First-principles data

At the r2SCAN level, CsSiAsTe in P-43m shows a net spin moment of 0.0 μB per atom.